Crystal & Symmetry & Case & Method & Remark & Result \\
\hline
tetragonal H$_{4}$LiNaPd & I$\bar{4}$m2 & - & PBE & doubtful & hole mass (harmonic mean over directions) 1.581 m_e \\
HfGeSi2O8 & C2/m & - & PBEsol & - & hole mass (harmonic mean over directions) 1.461 m_e; shear modulus (Hill average) 145.3 GPa; Young's modulus (Hill average) 367.4 GPa; Poisson's ratio (Hill average) 0.264; longitudinal speed of sound in a polycrystal 8.387 km/s \\
orthorhombic hafnium oxide (HfO$_{2}$) & Pca2$_{1}$ & +1.6% uniaxial strain along [010] & rev-vdW-DF2 & - & hole mass (harmonic mean over directions) 1.751 m_e; energy relative to the unstrained cell 2.942 meV/atom; uniaxial stress, positive in tension 5.421 GPa \\
rhombohedral KLiNbO$_{6}$Ta & R3 & - & LDA & - & hole mass (harmonic mean over directions) 1.731 m_e \\
rhombohedral Li$_{2}$O$_{6}$SnW & R3 & - & LAK & - & hole mass (harmonic mean over directions) 2.601 m_e \\
rhombohedral ordered AlSe$_{0.5}$S$_{0.5}$ & R3m & - & optB88-vdW & - & hole mass (harmonic mean over directions) 0.499 m_e \\
BaCaF4 & R-3m & -0.75% biaxial strain in the (11-20) plane & PBE & doubtful & hole mass (harmonic mean over directions) 3.593 m_e \\
B2PN & P-4m2 & -2.4% biaxial strain in the (001) plane & PBE+D3 & - & hole mass (harmonic mean over directions) 0.251 m_e; energy relative to the unstrained cell 16.29 meV/atom; mean in-plane stress, positive in tension -13.06 GPa \\
orthorhombic Al$_{3}$B$_{4}$GaN$_{8}$ & Pmm2 & - & PBE+D3(BJ) & doubtful & hole mass (harmonic mean over directions) 0.834 m_e \\
tetragonal CaCuF$_{4}$ & I4/mcm & on the lattice of CaFeF4 & PBEsol & doubtful & hole mass (harmonic mean over directions) 2.752 m_e \\
trigonal SSe$_{2}$TeZn$_{4}$ & P3m1 & - & r²SCAN & - & hole mass (harmonic mean over directions) 0.320 m_e \\
beta-NaS & P63/mmc & +3% biaxial strain in the (11-20) plane, other dimensions held & PBE+D3 & doubtful & hole mass (harmonic mean over directions) 0.975 m_e \\